- first transition state in the aqueous cleavage of the Si-Si bond of SiH(OH)2-SiH3 (a cluster model of silicon) by HF with H3O⁺, 3 further explicit waters, etchant at 1 mol/L, its parts already together, associative path; at this point: Si-F forms and 2 H transfers: ωB97M-V/SMD//B3LYP-D4 Wiberg bond index of the Si–Si bond to the leaving group 0.92, IAO atomic charge at the Si centre 1.25 e, IAO charge q(Si) of the leaving atom 0.29 e, WBI of the forming Si–F bond 0.29
- Ti2CN [I4_1/amd], Sb dopant on a C site, ordered alloy: optB86b-vdW on r2SCAN geometries (remark: not checked against measurements) solution energy of Sb relative to bulk Sb and diamond 8.16 eV
- AlI3* dissociation to AlI2* + I* over Cl-precovered (8.2 nm⁻²), Al-terminated θ-CuAl2(001), in-plane cell area 1.46 nm²: rev-vdW-DF2 (remark: this method missed its lab check on clean surfaces' barriers; the surface itself rearranges; the layer rearranges into a higher form than its reference, and a lower one may exist) forward barrier Ea,fwd, referenced to the adsorbed reactant 0.92 eV
- SiO2 glass with six Si atoms per OH group (represented by Si36O75H6), reaction Si-OH + CH3OH → Si-OCH3 + H2O of one molecule with one Si-OH bond, one 1.61 Å bond chosen for a low-energy saddle point, first coordination shell 4 O around the attacked Si and 1 H + 1 Si around the leaving O, whose bond angle is 121°: PBE0-D3(BJ) on r2SCAN+rVV10 geometries (remark: barely checked against measurements; the glass is a bond-switching model; probably about 0.2 eV too low, to judge by coupled cluster on molecules; the highest of 2 saddles) E_act with respect to the molecule's most favorable state next to the bond 1.21 eV
- Si vacancy defect near the (111) Si/SiO2 interface, 8.0 Å into Si from interface 1, 4-fold Si-coordinated site: HISS (remark: one site in one model; the same calculation in HSE06 missed its lab check) thermodynamic transition level ε(+1/0) relative to the Si valence band maximum 0.31 eV, thermodynamic transition level ε(0/-2) relative to the Si valence band maximum 1.12 eV
- gaseous In(NMe3), name: (trimethylamine)indium: ωB97M-V//ωB97X-D3(BJ) In 5p character of the excess-electron orbital in the fragmented anion 99 %, rms radius of the added electron's orbital after fragmentation of the anion 2.7 angstrom
- one F atom on free-standing graphene with a six-atom hole (one ring) whose 6 rim atoms are replaced by O: rev-vdW-DF2 on r2SCAN+rVV10 geometries (remark: r2SCAN+rVV10 missed the one such barrier measured; an electronic state is unsure; partly strain, at r2SCAN+rVV10's lattice constant) energy barrier for passing through the sheet from the landing site 1.64 eV, energy of the membrane-crossing transition state relative to the separated atom and sheet -0.98 eV, energy relative to ½ F2 at the transition state for passing through 0.20 eV, energy at the highest point of the path through the sheet, relative to an adatom on the pristine sheet 0.91 eV
- (111)-oriented germanium in which every top surface atom carries one H atom, etch step (*Ge)GeH(OH)2 → *GeH + Ge(OH)2(g) (Ge(OH)2 leaving), simulation cell of 1.25 nm²: HSE06-D3(BJ)//r2SCAN+rVV10 (remark: r2SCAN+rVV10 missed its lab check on desorption) ΔE for the reaction giving separated products 1.03 eV, energy required to desorb the volatile reaction product 0.35 eV
- 4H-SiC [P63mc], Mg on Si's site next to interstitial O, in its lowest form at each charge: r2SCAN (remark: not checked against measurements) trap level Et − Ev (0/-) 0.58 eV, pressure coefficient of ε(0/-1) − EV 5 meV/GPa, pressure dependence of the (0/-1) level depth below EC, d(EC − ET)/dP -3 meV/GPa
- hydroxylated (-111) surface of monoclinic HfO2 with 2.3 terminal and 2.3 bridging OH groups per nm², surface Hf atom (bonded to 6 O, and to N of the adsorbate; 1.5 Å below the adsorbate-free surface's top heavy atom) beside the adsorbed product of the step O-H* + Ta(NMe2)5 → O-Ta(NMe2)4* + HNMe2, adsorbate coverage of 0.76 per nm²: HSE06 ΔSCF on r2SCAN+rVV10 geometries (remark: its lab check passed, but had no case like this; the product may have lower forms; less sure for a transition metal in a compound) XPS chemical shift of Hf 4f7/2 from the substrate component 0.03 eV
- additional Cl atom in a-TiSi, 2.18, 2.24 and 2.35 Å from nearby titanium atoms, at the highest TS of one cell's lowest-barrier percolating path: r2SCAN (remark: a learned potential made the glass) Bader effective charge of Cl -0.89 e, rough estimate of the partial volume of chlorine 29.2 Å^3, max. displacement u_max of the host atoms (reached by Si) 1.47 angstrom
- MgZnO2 (Pmc21) with Ce on 12.5% of the Mg sites (2.6×10²¹ cm⁻³), ordered alloy, periodic array of neutral dopants, at the undoped r2SCAN lattice, no spin-orbit coupling: TASK on r2SCAN geometries (remark: the same calculation in HSE06 missed its lab check; the mass is rough, as the band is strongly mixed) optical effective mass of electrons m*_opt 0.765 m_e, bare plasma energy 2.18 eV
- Si0.5Ge0.5(100), with OH on each dimer's Si and H on its Ge, on alternate sides of the row, band of the torsion of CH3 bonded to N (mixed with the skeletal bend at Hf bonded to three N and O; 2 modes per cell) at the reacting site after the step O-H* + Hf(NMe2)4 → O-Hf(NMe2)3* + HNMe2, 1.2 nm² cell: PBEsol (remark: one random arrangement of the alloy; the product may have lower forms) intensity-weighted ⟨ν̃_harm⟩ 261 1/cm
- Ti3AlC–monoclinic HfO2–Ti3AlC junction with all three layers (001)-oriented, Ti atom (bonded to 1 N at 2.08 Å, 1 O at 2.47 Å and 4 Al at 2.73 to 3.03 Å; bonded to the added N; in the electrode's outer plane) at N on C's site (2.1 Å into the electrode from the electrode's outer plane) in a stack: PBEsol ΔSCF on r2SCAN geometries (remark: atoms' shifts narrowly missed their lab check; one small model of the interface; the stack's own moments are left out) Fermi-level-referenced Ti 2p3/2 binding energy (calibrated with one measured line) 454.78 eV, Ti 2p core-level shift relative to the mean binding energy inside the defect-free electrode 0.20 eV, Ti 2p core-level shift in the initial-state approximation, relative to the average for atoms inside the electrode in the absence of the defect 0.48 eV, total minus initial-state Ti 2p core-level shift, both measured from the mean line inside the electrode in the defect-free model -0.28 eV
- cubic InP [F-43m], P vacancy defect adjacent to a Si dopant on an In site, Cs geometry, charge q = 0: r2SCAN ⟨d(Si–P)⟩ (defect Si, 3 neighbors, 64-site cell, 1 k-point) 2.370 angstrom, net integrated spin magnetization 0 Bohr magnetons
- amorphous Zn2SiO4, reaction Si-O + NH3 → Si-NH2 + H-O of one molecule with one Si-O bond, at one 1.64 Å bond picked as typical, with the attacked Si bonded to 4 O, and the leaving O to 1 Si and 2 Zn at angles of 121° and 125° to the bond, before the molecule comes: r2SCAN+rVV10 (remark: a learned potential made the glass) net Bader charge of the silicon atom under attack 3.22 e, Bader charge on the leaving O atom -1.47 e
- Si2N2O [Cmc2_1], H in an interstitial position adjacent to an O vacancy defect, charge +1, atom: O with 2 Si at 1.62 Å, 3.2 Å from the defect: PBEsol ΔSCF on r2SCAN geometries (remark: such values missed their lab check; the H fills the vacancy) change in oxygen 1s binding energy from its perfect-crystal value 0.65 eV
- hexagonal La2O3, Y dopant on a La site adjacent to an Y dopant on a La site, charge 0, atom: O with 2 Y at 2.24 to 2.33 Å and 2 La at 2.35 Å, 2.2 Å from the defect: PBEsol ΔSCF on r2SCAN geometries (remark: such values missed their lab check) oxygen 1s core-electron binding energy minus its value at the same site in the defect-free lattice 0.02 eV, O 1s core-level shift with respect to the site-averaged pristine bulk value 0.15 eV
- the reaction SiHI2* → SiHI* + I* on Co/Si-terminated CoSi2(110): rev-vdW-DF2 (remark: this method missed its lab check) forward barrier Ea,fwd, referenced to the adsorbed reactant 0.05 eV
- beta-Si3N4, Ir dopant on a Si site, charge state +1, free-carrier scattering neglected, defect concentration 1 × 10²⁰ cm⁻³, directionally averaged: HSE06 (partly with r2SCAN force constants) + T-matrix and Boltzmann transport (remark: the same calculation in r2SCAN missed its lab check on dopants that give free carriers; the defect's scattering is probably a little low; this method makes the pure crystal's conductivity far too high) LTC at 300 K with the defect modelled solely by changes in interatomic force constants 90.8 W/mK
- c-In2O3, Mg dopant on an In site adjacent to a Mg dopant on an In site, most stable geometry for each charge state: HSE06 (remark: the pair may not be bound; not checked against measurements) lowest eigenvalue of the elastic dipole tensor in charge state -2, with the Fermi level at the VBM (positive for lattice expansion) -7.3 eV, middle principal elastic dipole moment at charge -2, Fermi level at VBM (sign convention: positive expands the crystal) -6.4 eV, elastic dipole tensor, max. principal value (q = -2, EF at VBM, > 0 for expansion) -6.1 eV
- near-interface Ga_As in an Al2O3/GaAs(001) stack with an As-terminated GaAs surface, 3.4 Å into the GaAs from interface 2, the lower As-terminated (001) face of GaAs against Al2O3, at a site bonded to 4 Ga, Fermi level at the VBM of GaAs, against α-Ga and grey As: HSE06 (remark: one site in one model; a hybrid's energy for a metal is a doubtful reference; not checked against measurements) defect formation energy in charge state -1 2.54 eV, defect formation energy in charge state -2 3.36 eV
- Si2Cl6 on the CO-modified Mo3Si(110) slab (silicon termination, initial CO surface density 3.0 per nm²), in-plane cell area 1.35 nm²: optB88-vdW//rev-vdW-DF2 (remark: the same calculation in rev-vdW-DF2 missed its lab check on clean surfaces; it binds differently on the clean surface) ΔE_ads relative to the clean surface (positive = weaker adsorption) -0.11 eV
- amorphous Ga-Zn oxide (Ga:Zn = 1:2), O atom (bonded to 2 Ga and 2 Zn; 2.98 Å from the defect) at an O vacancy holding one H (charge +1; as H on metal; the missing O was bonded to 2 Ga and 1 Zn; nearest metals Zn at 1.9 Å, Ga at 2.0 Å, Ga at 2.4 Å, Zn at 3.2 Å and Ga at 3.3 Å): HSE06 on r2SCAN geometries (remark: such values missed their lab check; a learned potential made the glass; the sign means little, as η is near 1) C_Q(¹⁷O) 2.52 MHz
- GaSb (F-43m) with 6.25% of the Ga atoms replaced by Zn (1.1×10²¹ cm⁻³), non-SOC calculation, ordered array of charge-neutral dopants, undoped r2SCAN+rVV10 cell parameters: HSE06 on r2SCAN geometries (remark: not checked against measurements) position of the L conduction-band minimum relative to Ec before doping 0.178 eV, L-valley energy relative to the conduction band edge (doped minus undoped) -0.025 eV, EΔ − E_CBM (undoped, valley at k = 0.81 kX) 0.527 eV, (EΔ − Ec)_doped − (EΔ − Ec)_undoped for the conduction valley at k = 0.81 ΓX -0.042 eV
- a-InGaZnO (In:Ga:Zn = 3:2:1), Zn atom (bonded to 4 O; 2.91 Å from the defect) at interstitial H (charge +1; as a hydroxyl; nearest metals Ga at 2.4 Å, Zn at 2.5 Å, Ga at 2.8 Å, Zn at 2.9 Å and Ga at 3.1 Å): r2SCAN (remark: not checked against measurements; a learned potential made the glass; without the cell's charged background, about 0.2 eV higher per unit of positive charge; with the core hole its sign may differ) ΔEB(Zn 1s, initial state) with respect to the pristine-film Zn average -0.08 eV, defect-induced initial-state shift in the Zn 1s binding energy of the same atom 0.15 eV
- 4-atom In cluster on θ-TaN(0001) with a full layer of NH in the sites of the next N, unreacted with the surface: r2SCAN+rVV10 (remark: this method missed its lab check; the program warned about an electronic state; the slab's magnetism may be an artefact; an idealized termination) E_upright/heaped − E_flat -0.01 eV
- V_O–2H complex near the a-SiO2/β-Ga2O3(-201) interface, 1.0 Å into β-Ga2O3 from interface 1: HISS (remark: one site in one model; the passivant doesn't stay bonded at the defect; its depth differs with its charge; not checked against measurements) energy required to remove 2 H as free atoms, with the charge staying at +2 7.23 eV, binding energy (positive if bound) relative to 2 free H atoms (Fermi level at mid-gap of β-Ga2O3) 7.23 eV
- layered hexagonal (held flat) AlN with In on 4.17% of the cation sites and Y on 4.17% of the cation sites, stress-free, one quasi-random Al44In2Y2N48 cell: PBEsol (remark: not checked against measurements) total energy relative to the wurtzite structure 202.3 meV per formula unit
- bare Ru(0001), band of the symmetric Ru-F stretch of F bonded to three Ru (2 modes per cell) at the reacting site before the step WF4* → WF3* + F* (earlier: WF6 dissociates at its bond to F, then the fragment gives F to the face), 1.0 nm² cell: rev-vdW-DF2 (remark: such values missed their lab check in r2SCAN+rVV10) intensity-weighted ⟨ν̃_harm⟩ 374 1/cm
- monolayer GaSe-type AlS on a polar α-In2Se3-type Ga2S3 monolayer, 1×1 on 1×1 supercell, polar layer strained to match, its dipole pointing toward the GaSe-type AlS on its fourfold side: rev-vdW-DF2 (remark: not checked against measurements) conduction band offset (GaSe-type AlS's edge minus the polar layer's) -0.619 eV, conduction band edge of GaSe-type AlS relative to the vacuum below the polar layer -5.775 eV
- a-SiO2 with 4.1 surface OH sites per nm², band of the rock of CH3 bonded to Si (the higher in wavenumber of 2 such; 2 modes per cell) at the reacting site after the step O-H* + SiMe3(OEt) → O-SiMe2(OEt)* + CH4, in-plane cell area of 1.5 nm²: rev-vdW-DF2 (remark: not checked against measurements; one small patch, and a learned potential made the glass; the product may have lower forms) IR band intensity per simulation cell (electric field along the surface normal) 41 km/mol